First-principles data

DFT (r2SCAN) predicts that Pd6CuAg2 (Fmmm) has a mean Bader charge (Pd) of -0.08 e, a mean Bader charge (Cu) of 0.28 e and a mean Bader charge (Ag) of 0.10 e. r2SCAN+U predicts that Co₄AcO₈ (No. 12) has an electrons per atom (filled shells, Co 3d) of 7.1, a band centre from the valence band top (filled shells, Co 3d) of -2.48 eV, an electrons per atom (filled shells, Ac 6d) of 0.9, a band centre from the valence band top (filled shells, Ac 6d) of -3.95 eV, an electrons per atom (filled shells, Ac 5f) of 0.4 and a band centre from the valence band top (filled shells, Ac 5f) of -3.14 eV. DFT (r2SCAN) predicts that Tl2MnHf2S6 (C2/m) has a mean electron mass of 0.95 m_e. DFT (r2SCAN) predicts that InAu₄Ba (No. 12) has a resistivity times mean free path along worst axis of 29.5 ×10⁻¹⁶ Ω m².